Simulation summary

With DFT-HSE06, we obtain for hexagonal ZnTe (space group P6_3mc) (+3% biaxial strain in the (11-20) plane) an out-of-plane strain ε_⊥ for the (11-20) orientation of -1.868 %.

With DFT-r2SCAN, we obtain for delta-WC (-3% biaxial strain in the (11-20) plane) an out-of-plane strain ε_⊥ for the (11-20) orientation of 1.939 %.

With DFT-r2SCAN, we obtain for Cu3Sn (space group P63/mmc) (+3% biaxial strain in the (11-20) plane) an out-of-plane strain ε_⊥ for the (11-20) orientation of -3.366 %.

With DFT-r2SCAN, we obtain for 211 MAX phase AlTa2C (-2% biaxial strain in the (11-20) plane) an out-of-plane strain ε_⊥ for the (11-20) orientation of 1.627 %.

Calculations on Hf2InN (hafnium indium nitride) (space group P6_3/mmc) (+3% biaxial strain in the (11-20) plane) with DFT-r2SCAN yield an out-of-plane strain ε_⊥ for the (11-20) orientation of -1.632 %.

With DFT-r2SCAN, we obtain for the Co-Au-Cu compound CoAuCu (space group P3m1) (+2% biaxial strain in the (11-20) plane) an out-of-plane strain ε_⊥ for the (11-20) orientation of -1.662 %.

Calculations on ordered Ba0.5Ca0.5AgAs (space group P-3m1) (-1% biaxial strain in the (11-20) plane) with DFT-r2SCAN yield an out-of-plane strain ε_⊥ for the (11-20) orientation of 0.577 %.

With DFT-r2SCAN, we obtain for wurtzite CdSe (space group P6_3mc) (-0.8% biaxial strain in the (11-20) plane) an out-of-plane strain ε_⊥ for the (11-20) orientation of 0.921 %.

Calculations on LiSrP (lithium strontium phosphide) (space group P-6m2) (+2.4% biaxial strain in the (11-20) plane) with DFT-HSE06 yield an out-of-plane strain ε_⊥ for the (11-20) orientation of -0.823 %.

With DFT-HSE06, we obtain for wurtzite BP (+0.75% biaxial strain in the (11-20) plane) an out-of-plane strain ε_⊥ for the (11-20) orientation of -0.143 %.

Calculations on Al3In3Sb2As4 (space group P3m1) (-3% biaxial strain in the (11-20) plane) with DFT-HSE06 yield an out-of-plane strain ε_⊥ for the (11-20) orientation of 2.149 %.

With DFT-r2SCAN, we obtain for Ti6O (space group P-31m) (-2% biaxial strain in the (11-20) plane) an out-of-plane strain ε_⊥ for the (11-20) orientation of 1.723 %.

Calculations on Al6P2AsSb3 (space group P3m1) (-3% biaxial strain in the (11-20) plane) with DFT-r2SCAN yield an out-of-plane strain ε_⊥ for the (11-20) orientation of 2.215 %.

Calculations on Ba2Ga3Si (space group P6/mmm) (-2% biaxial strain in the (11-20) plane) with DFT-r2SCAN yield an out-of-plane strain ε_⊥ for the (11-20) orientation of 0.806 %.

With DFT-r2SCAN, we obtain for CsAcSe2 (space group P63/mmc) (+0.8% biaxial strain in the (11-20) plane) an out-of-plane strain ε_⊥ for the (11-20) orientation of -0.538 %.

Calculations on Ni3In2Se2 (space group R-3m) (-2.25% biaxial strain in the (11-20) plane) with DFT-r2SCAN yield an out-of-plane strain ε_⊥ for the (11-20) orientation of 2.309 %.

Calculations on ordered InAs0.4Sb0.6 (space group R3m) (-0.75% biaxial strain in the (11-20) plane) with DFT-r2SCAN yield an out-of-plane strain ε_⊥ for the (11-20) orientation of 0.562 %.

Calculations on 2H-SiC (space group P63mc) (+0.8% biaxial strain in the (11-20) plane) with DFT-r2SCAN yield an out-of-plane strain ε_⊥ for the (11-20) orientation of -0.220 %.

Calculations on the Pt-Au compound Pt3Au2 (space group P-3m1) (+2% biaxial strain in the (11-20) plane) with DFT-r2SCAN yield an out-of-plane strain ε_⊥ for the (11-20) orientation of -1.798 %.

Calculations on ordered Sn0.4Ge0.6Se0.2Te0.8 (space group R3m) (-0.8% biaxial strain in the (11-20) plane) with r2SCAN+rVV10 yield an out-of-plane strain ε_⊥ for the (11-20) orientation of 0.385 %.

Calculations on w-BN (space group P6_3mc) (-0.5% biaxial strain in the (11-20) plane) with DFT-r2SCAN yield an out-of-plane strain ε_⊥ for the (11-20) orientation of 0.100 %.